Calculated properties

* SrHN (space group Cmcm), O_N, 1 out of 16: r²SCAN lattice constant a 5.202 Å, lattice constant b 6.440 Å, lattice constant c 5.448 Å, mean distance from the doped site to its nearest neighbour 0.982 Å, change in volume per atom 1.472 %